| Compound | Symmetry | Theory | Remark | Highest-frequency Γ mode without LO–TO splitting [cm⁻¹] |
|---|---|---|---|---|
| AlInSb2 | R3m | PBE | without LO-TO splitting | 298 |